Nb-Mn compound Nb$_{5}$Mn [P4/mmm]; DFT-r2SCAN; energy of formation 0.04 eV per atom
MgZr$_{2}$C (magnesium zirconium carbide) [P6$_{3}$/mmc]; DFT-r2SCAN; interband ε2 (0.5 eV) 31; interband ε2 (0.75 eV) 20; interband ε2 (1 eV) 23; interband ε2 (1.25 eV) 25; interband ε2 (1.5 eV) 16; interband ε2 (2 eV) 9.3
Cs$_{2}$Li$_{2}$FeO$_{4}$ (cesium lithium iron oxide) [P$\bar{1}$]; DFT-HSE06; calculated band gap 2.53 eV
FrAg$_{2}$Br$_{3}$ (francium silver bromide) [Cmcm]; r2SCAN+rVV10 shifted to the HSE06 gap; refractive index at 589 nm (along a) 1.96; refractive index at 589 nm (along b) 1.97; refractive index at 589 nm (along c) 1.96